We ran BEEF-vdW on PbHg₃Te₄ (lead mercury telluride) (P4̄3m) and found that its V/N is 41.5 Å3/atom.

When AuPbBi (P3m1) (-1% biaxial strain in the (0001) plane) is calculated with PET-OMat-S (machine-learned potential), the E_strain is 0.851 meV atom⁻¹ and the average in-plane stress (σ_xx + σ_yy)/2 (tensile > 0) is -0.449 GPa.